Formula; Case; Method; Remark; Result
grain-boundary diffusion of Ag along the Σ11 (113)[1-10] symmetric tilt boundary of fcc Rh; -; RPBE; the same calculation in r2SCAN missed its lab check; "[1-10] diffusion activation energy, migration plus any defect formation 2.32 eV; [33-2] diffusion activation energy, migration plus any defect formation 3.01 eV; activation energy in the easiest direction minus the bulk value -0.88 eV; effective boundary activation energy with segregation, Q_gb + E_seg, minus the bulk activation energy (lowest-Q direction) -1.22 eV"
C diffusion in the W bulk; -; PBEsol; the same calculation in r2SCAN missed its lab check; activation enthalpy of diffusion, including any defect formation enthalpy 1.56 eV
diffusion of hydrogen atoms along the Σ9 coincidence-site-lattice symmetric tilt boundary (221)[1-10] in fcc iridium; -; r2SCAN; this method missed its lab check; "[1-10] diffusion activation energy, migration plus any defect formation 0.20 eV; [11-4] diffusion activation energy, migration plus any defect formation 0.94 eV; activation energy in the easiest direction minus the bulk value -0.11 eV; effective boundary activation energy with segregation, Q_gb + E_seg, minus the bulk activation energy (lowest-Q direction) -0.98 eV"
diffusive transport of Mn in a bulk bcc Mo matrix; -; PBEsol; the same calculation in r2SCAN missed its lab check; activation enthalpy of diffusion, including any defect formation enthalpy 4.02 eV
Sc diffusion in the Ru bulk; -; RPBE; the same calculation in r2SCAN missed its lab check; activation enthalpy of diffusion, including any defect formation enthalpy 4.46 eV
diffusion of zirconium atoms along the Σ9 coincidence-site-lattice symmetric tilt boundary (221)[1-10] in fcc copper; -; r2SCAN; "this method missed its lab check; may depend on the cell's width"; "[11-4] diffusion activation energy, migration plus any defect formation 1.89 eV; activation energy in the easiest direction minus the bulk value -0.64 eV; effective boundary activation energy with segregation, Q_gb + E_seg, minus the bulk activation energy (lowest-Q direction) -1.59 eV"
Ta migration along the N-terminated Rh(111)/TiN(111) coincidence interface; 16:13 coincidence cell, rotation angle 13.9°, TiN strained by -0.4% and -0.4%; RPBE; "the same calculation in r2SCAN missed its lab check; an idealized interface"; "[-101] diffusion activation energy, migration plus any defect formation 2.49 eV; [1-21] diffusion activation energy, migration plus any defect formation 2.49 eV; activation energy in the easiest direction minus the bulk value -0.96 eV; effective boundary activation energy with segregation, Q_gb + E_seg, minus the bulk activation energy (lowest-Q direction) -1.89 eV"
Si diffusion along the coincidence interface of Ru(0001) with Ti-terminated TiN(111); matched at 16:13 surface cells, rotated by 13.9°, TiN strained by 0.3% and 0.3%; PBEsol; "the same calculation in r2SCAN missed its lab check; an idealized interface"; "[2-1-10] diffusion activation energy, migration plus any defect formation 3.74 eV; [01-10] diffusion activation energy, migration plus any defect formation 3.74 eV; activation energy in the easiest direction minus the bulk value -0.88 eV; effective boundary activation energy with segregation, Q_gb + E_seg, minus the bulk activation energy (lowest-Q direction) -1.51 eV"